DFT results

Fe-Pd compound Fe15Pd (space group Pm-3m, no. 221) | r²SCAN | net magnetic moment 2.5 μB per atom